ordered MoS0.5Te1.5 (space group P3m1), neutral tellurium vacancy (VTe) (site 2 of 3), 24-atom cell, chemical potentials of the pure elements / MS-B86bl (remark: doubtful: it includes the strain energy of another functional's geometry) / energy of formation 2.4 eV
C2GeInSc4 (space group P-6m2), neutral scandium antisite on the germanium site (ScGe), supercell size: 32 atoms / r²SCAN / average displacement of first-nearest-neighbor atoms away from the defect site 0.077 Å / largest displacement magnitude among host-lattice atoms 0.252 Å